Calculated properties

| crystal | space group | case | functional | remark | E<sub>surf</sub> [J m⁻²] |
|---|---|---|---|---|---|
| SrZn<sub>2</sub>AsSb | P3m1 | (11-20)-oriented surface, film thickness 6.5 Å | GGA-PBE | doubtful: it includes the strain energy of another functional's geometry | 0.51 |